Computed values

Q: What does PBEsol+D3 give for tetragonal CsIF [I4/mmm]?
A: The electron band mass is 0.87 m0.

Task: estimate the HSE12 result for an ultrathin sheet of monoclinic AsP3 [Pm] (1L) (remark: doubtful).
Answer: valence band maximum below the vacuum level 6.51 eV

Q: What does rev-vdW-DF2 give for the (100) surface plane of tetragonal CaRuAsF [P4/nmm] (8.1 Å thick film)?
A: The near-Fermi-level density of states (DOS, window half-width ≈ 0.2 eV) is 0.374 states/eV per atom.

Task: estimate the BEEF-vdW result for the (110) surface plane of orthorhombic Hf3TaNi2 [Fmm2] (6.6 Å thick film).
Answer: near-Fermi-level density of states (DOS, window half-width ≈ 0.2 eV) 1.085 states/eV per atom

Q: What does DFT (r2SCAN) give for the neutral point defect V_Be in hexagonal BeO [P6_3/m] (supercell of 36 atoms, under beryllium-rich conditions)?
A: The defect formation energy is 9.30 eV.

Q: What does HLE17 give for the (100) surface plane of orthorhombic Ag3AsSe4 [Pmn2_1] (15.9 Å thick film)?
A: The valence band maximum below the vacuum level is 6.45 eV.

Q: What does DFT (r2SCAN) give for tetragonal Y5AgIn4 [P4/mmm]?
A: The E_f is -0.57 eV per atom.

Task: estimate the PBEsol+D3 result for the point defect Al_Zn (site 1 of 5) in triclinic HgZn5Se6 [P1] (1 out of 20) (remark: doubtful: it includes the strain energy of another functional's geometry).
Answer: substitutional energy 0.58 eV

Task: estimate the DFT (r2SCAN) result for the neutral point defect V_S (site 4 of 4) in monoclinic ordered Cd0.75Zn0.25S [Cc] (supercell of 32 atoms).
Answer: mean radial shift ⟨Δr⟩ of the defect's first neighbours (negative if inward) -0.444 angstrom and greatest distance moved by any host atom 0.597 angstrom

Q: What does DFT-PBEsol give for the neutral point defect V_O in cubic Ni3CuO [Pm-3m] (supercell of 40 atoms)?
A: The near-Fermi-level density of states (DOS, window half-width ≈ 0.4 eV) is 1.138 states/eV per atom, the spin polarization ratio near the Fermi energy is -15.99 %, the net spin magnetization integrated over the cell is 3.066 μ_B and the largest atomic spin magnetic moment is 0.329 μ_B.

Q: What does DFT (r2SCAN) give for the neutral point defect V_Pt (8-fold site) in tetragonal Hf5Pt3 [I4/mcm] (supercell of 32 atoms)?
A: The near-Fermi-level density of states (DOS, window half-width ≈ 0.4 eV) is 0.966 states/eV per atom.

Task: estimate the r2SCAN+D3(BJ)-ATM result for the point defect Hf_Sc (next to 6 Cl) in rhombohedral Sc7BCl12 [R-3] (1 out of 14).
Answer: substitutional energy 2.10 eV

Q: What does hybrid DFT (HSE06) give for the neutral point defect Vac_Se (site 1 of 4) in hexagonal VMo2NbSe8 [P-6m2] (supercell of 36 atoms)?
A: The near-Fermi-level density of states (DOS, window half-width ≈ 0.4 eV) is 0.266 states/eV per atom, the spin polarization ratio near the Fermi energy is 7.86 %, the net spin magnetization integrated over the cell is 3.183 μ_B and the largest atomic spin magnetic moment is 1.376 μ_B.

Task: estimate the WC result for the (110) surface of Mg3ZnIn2 [P4/mmm] (8.9 Å film).
Answer: near-Fermi-level density of states (DOS, window half-width ≈ 0.2 eV) 0.428 states/eV per atom

Q: What does DFT-PBEsol give for the neutral point defect V_Zr (13-fold site) in trigonal Zr6RhAs2 [P31m] (27-atom supercell, elemental reference states)?
A: The defect formation energy is 3.03 eV.

Q: What does DFT (r2SCAN) give for the neutral point defect V_Cs (site 2 of 2) in trigonal CsC [P31m] (supercell of 36 atoms) (remark: doubtful: the cell isn't fully relaxed)?
A: The calculated widest DOS gap near the Fermi level EF is 3.218 eV and the calculated E_gap (HOMO-LUMO) is 0.000 eV.